{"formula": "rubidium beryllium chloride RbBeCl₃", "sg": "Cmc2₁, no. 36", "case": "+1.6% axial strain in the [001] direction", "xc": "r²SCAN", "remark": "doubtful: two programs disagree under PBEsol", "lattice constant b [Å]": 13.49}